{"compound": "trigonal ZnS", "space_group": "P3m1", "system": "biaxial ε_∥ = -3%, (0001) plane", "method": "Stillinger-Weber (force field)", "energy relative to the unstrained cell [meV/atom]": 17.52, "mean in-plane stress, positive in tension [GPa]": -5.848}
{"compound": "zincblende SiGe", "space_group": "F-43m", "system": "biaxial ε_∥ = +1.2%, (110) plane", "method": "DFT-PBEsol", "energy relative to the unstrained cell [meV/atom]": 3.450, "mean in-plane stress, positive in tension [GPa]": 2.177}
{"compound": "rhombohedral Al4C3", "system": "uniaxial strain ∥ [0001]: -1%", "method": "DFT-PBEsol", "energy relative to the unstrained cell [meV/atom]": 1.278, "uniaxial stress, positive in tension [GPa]": -3.607}
{"compound": "Ta2CN", "space_group": "P4/nmm", "system": "+2% biaxial strain in the (100) plane", "method": "SevenNet-0 (machine-learned potential)", "energy relative to the unstrained cell [meV/atom]": 9.472, "mean in-plane stress, positive in tension [GPa]": 6.521}
{"compound": "orthorhombic ZrTiGe2", "space_group": "Amm2", "system": "uniaxial strain ∥ [100]: -0.75%", "method": "PET-OMat-S (machine-learned potential)", "energy relative to the unstrained cell [meV/atom]": 0.369, "uniaxial stress, positive in tension [GPa]": -0.899}
{"compound": "TaNb3Se6", "space_group": "Pm", "system": "+1% biaxial strain in the (001) plane", "method": "PET-OMat-S (machine-learned potential)", "energy relative to the unstrained cell [meV/atom]": 1.237, "mean in-plane stress, positive in tension [GPa]": 0.919}
{"compound": "orthorhombic ZrTiO4", "space_group": "Pmn2_1", "system": "+6.75% [100]/[010] shear strain", "method": "DFT-r2SCAN", "energy relative to the unstrained cell [meV/atom]": 5.305, "shear stress [GPa]": 1.338}
{"compound": "trigonal Al2NP", "space_group": "P3m1", "system": "+6.75% [0001]/[1-100] shear strain", "method": "r2SCAN+D3(BJ)", "energy relative to the unstrained cell [meV/atom]": 11.41, "shear stress [GPa]": 3.561}
{"compound": "orthorhombic Be3ZnO4", "space_group": "Amm2", "system": "+3.6% [001]/[010] shear strain", "method": "PET-OMAD-S+D3(BJ) (machine-learned potential)", "energy relative to the unstrained cell [meV/atom]": 1.422, "shear stress [GPa]": 1.635}
{"compound": "AgCuSn", "space_group": "I4/mmm", "system": "+1.2% uniaxial strain along [110]", "method": "PET-OMAD-S (machine-learned potential)", "energy relative to the unstrained cell [meV/atom]": 0.589, "uniaxial stress, positive in tension [GPa]": 0.850}
{"compound": "In2AlAs2Sb", "space_group": "Imm2", "system": "+2% uniaxial strain along [001], other dimensions held", "method": "PBE+D3", "energy relative to the unstrained cell [meV/atom]": 2.541, "uniaxial stress, positive in tension [GPa]": 1.465}
{"compound": "In3Ga3N4Sb2", "space_group": "Cm", "system": "-3% biaxial strain in the (100) plane", "method": "MACE-MPA-0 (machine-learned potential)", "energy relative to the unstrained cell [meV/atom]": 9.126, "mean in-plane stress, positive in tension [GPa]": -2.562}
{"compound": "hexagonal La2O2S", "system": "biaxial ε_∥ = -1.2%, (11-20) plane", "method": "DFT-PBEsol", "energy relative to the unstrained cell [meV/atom]": 3.229, "mean in-plane stress, positive in tension [GPa]": -2.155}
{"compound": "tetragonal Cs2HgO2", "space_group": "I4/mmm", "system": "(001) biaxial strain, ε_∥ = +2%, ε_⊥ = 0", "method": "DFT-PBE", "energy relative to the unstrained cell [meV/atom]": 1.981, "mean in-plane stress, positive in tension [GPa]": 0.632}
{"compound": "orthorhombic KBiRu2O6", "space_group": "Imm2", "system": "-4.5% strain along [001], no Poisson relaxation", "method": "DFT-r2SCAN", "remark": "doubtful", "energy relative to the unstrained cell [meV/atom]": 23.43}
{"compound": "orthorhombic Ag2CuSn", "space_group": "Pmm2", "system": "biaxial ε_∥ = -1.6%, (001) plane", "method": "DFT-PBEsol", "remark": "doubtful", "energy relative to the unstrained cell [meV/atom]": 3.013}
{"compound": "gamma-PtBi2", "system": "biaxial ε_∥ = +2.4%, (0001) plane", "method": "DFT-PBE", "remark": "doubtful", "energy relative to the unstrained cell [meV/atom]": 8.756}
{"compound": "ZrTi3O8", "space_group": "C222", "system": "-1.6% uniaxial strain along [001]", "method": "GFN1-xTB (tight binding)", "energy relative to the unstrained cell [meV/atom]": 1.382, "uniaxial stress, positive in tension [GPa]": -2.548}
{"compound": "cubic Tl2SnCl6", "space_group": "Fm-3m", "system": "biaxial ε_∥ = -0.8%, (110) plane", "method": "DFT-PBE", "energy relative to the unstrained cell [meV/atom]": 0.267, "mean in-plane stress, positive in tension [GPa]": -0.177}
{"compound": "tetragonal HfO2", "system": "biaxial ε_∥ = +3%, (001) plane", "method": "DFT-PBE", "energy relative to the unstrained cell [meV/atom]": 33.77, "mean in-plane stress, positive in tension [GPa]": 15.45}
{"compound": "tetragonal Mg2SnSiN4", "space_group": "I-4", "system": "biaxial ε_∥ = -1.5%, (100) plane", "method": "DFT-PBE", "energy relative to the unstrained cell [meV/atom]": 4.003, "mean in-plane stress, positive in tension [GPa]": -3.403}
{"compound": "orthorhombic NaLaZr2O6", "space_group": "Imm2", "system": "biaxial ε_∥ = +3.6%, (001) plane", "method": "DFT-r2SCAN", "energy relative to the unstrained cell [meV/atom]": 26.33, "mean in-plane stress, positive in tension [GPa]": 8.213}
{"compound": "zincblende AlP", "space_group": "F-43m", "system": "biaxial ε_∥ = -1%, (001) plane", "method": "DFT-PBE", "energy relative to the unstrained cell [meV/atom]": 1.659, "mean in-plane stress, positive in tension [GPa]": -1.285}
{"compound": "trigonal SiC", "space_group": "P3m1", "system": "+3.38% [0001]/[1-100] shear strain", "method": "GFN1-xTB (tight binding)", "energy relative to the unstrained cell [meV/atom]": 4.672, "shear stress [GPa]": 3.924}
{"compound": "tetragonal NiAl7", "space_group": "I4/mmm", "system": "(001) biaxial strain, ε_∥ = +3.6%, ε_⊥ = 0", "method": "MEAM (force field)", "energy relative to the unstrained cell [meV/atom]": 23.43, "mean in-plane stress, positive in tension [GPa]": 6.311}
{"compound": "monoclinic MnNbSi2", "space_group": "P2_1", "system": "uniaxial strain ∥ [010]: +0.8%", "method": "MACE-MPA-0 (machine-learned potential)", "energy relative to the unstrained cell [meV/atom]": 0.678, "uniaxial stress, positive in tension [GPa]": 1.877}
{"compound": "orthorhombic K2NiAs2", "space_group": "Cmcm", "system": "biaxial ε_∥ = +2.4%, (100) plane", "method": "DFT (LDA)", "energy relative to the unstrained cell [meV/atom]": 5.319, "mean in-plane stress, positive in tension [GPa]": 1.470}
{"compound": "monoclinic NiFe", "space_group": "Cm", "system": "(001) biaxial strain, ε_∥ = +2%, ε_⊥ = 0", "method": "MEAM (force field)", "energy relative to the unstrained cell [meV/atom]": 10.56, "mean in-plane stress, positive in tension [GPa]": 6.971}
{"compound": "orthorhombic SrCaTi2O6", "space_group": "Cmcm", "system": "(001) biaxial strain, ε_∥ = +2%, ε_⊥ = 0", "method": "CHGNet 0.3.0+D3(BJ) (machine-learned potential)", "energy relative to the unstrained cell [meV/atom]": 10.39, "mean in-plane stress, positive in tension [GPa]": 6.946}
{"compound": "SrPbZr2O6", "space_group": "Pmm2", "system": "+1.5% uniaxial strain along [010]", "method": "SevenNet-l3i5 (machine-learned potential)", "energy relative to the unstrained cell [meV/atom]": 1.955, "uniaxial stress, positive in tension [GPa]": 2.749}
{"compound": "CsAlO2", "space_group": "Fd-3m", "system": "+2% biaxial strain in the (001) plane", "method": "PET-OMat-S (machine-learned potential)", "energy relative to the unstrained cell [meV/atom]": 4.513, "mean in-plane stress, positive in tension [GPa]": 2.144}
{"compound": "Sb2SeTe2", "system": "isolated sheet, biaxially strained in plane by -3%", "method": "DFT-PBEsol", "energy relative to the unstrained cell [meV/atom]": 15.86, "mean in-plane stress, positive in tension [N/m]": -2.827}